DFT results

* Ta3TiC3Si (Cm), (010) surface, 7.6 Å film: DFT-r2SCAN E_surf 3.13 J/m2
* KCs₂I₃, (11-20) film, about 10 Å thick ({110} on the underlying cubic axes), with Tl for the outermost Cs: DFT-HSE06 ionisation energy 6.09 eV
* tetragonal AlFe₂CrC (P4/mmm, No. 123), Os_Fe, 1 in 12: DFT-r2SCAN average DOS within approximately ±0.4 eV of the Fermi level 0.660 states/eV per atom, spin polarisation in the vicinity of the Fermi level -32.52 %, cell spin magnetic moment 33.45 μ_B, largest local spin magnetic moment μ_spin 2.330 μ_B
* monoclinic AlIn₅P₄As₂ (Pm, No. 6), Se_P (site 3 of 4), 1 in 16: PET-OMat-S+D3(BJ) (machine-learned potential) substitutional energy -0.50 eV
* hexagonal MoHfAs(101̄0) (P6̄2m, No. 189), 12.2 Å film: PET-OMat-S (machine-learned potential) E_surf 1.84 J/m2
* LaZnSbO (R-3m), neutral O vacancy, 32-atom cell: DFT-r2SCAN average displacement of first-nearest-neighbor atoms away from the defect site 0.143 angstrom, largest displacement magnitude among host-lattice atoms 0.172 angstrom
* triclinic TeBr₄ (P1̄, No. 2), V_Te×, 30-atom cell: HSE06+D3(BJ) calculated largest E_g near the Fermi energy 2.233 eV, calculated occupied-unoccupied gap 2.233 eV
* orthorhombic Ti₄Sr₄O₁₁ (Pmm2, No. 25), V_O× (site 5 of 5), 38-atom cell: DFT-PBEsol (remark: doubtful) cell spin magnetic moment 2.613 μ_B
* tetragonal Ni₂RhIr (P4mm, No. 99), Cu_Ni (next to 4 Ir and 8 Ni), 1 in 16: DFT-PBEsol a-axis lattice constant 2.654 angstrom, c-axis length 6.926 angstrom, ⟨d_NN⟩ (dopant site, 12-fold coordination) 2.567 angstrom, change in cell volume per atom 0.244 %
* monoclinic GaIn₂Bi₂SbSe₉ (Cm, No. 8): PET-OMat-S+D3(BJ) (machine-learned potential) (remark: doubtful: the cell and its end members may not have kept one structure) mixing enthalpy with respect to C2/m Bi₂In₂Sb₂Se₉ and C2/m Bi₂In₂Ga₂Se₉ -1.812 meV atom⁻¹
* triclinic SnCoCu₄SiS₇ (P1, No. 1): r²SCANh (remark: not the ground state; doubtful: it includes the strain energy of another functional's geometry) mixing enthalpy with respect to C2 Cu₄CoSi₂S₇ and C2 Cu₄CoSn₂S₇ 2.523 meV atom⁻¹
* tetragonal Al₂Co₃W(1 1 0) (P4/mmm, No. 123), 5.8 Å film: DFT-r2SCAN work function Φ 4.79 eV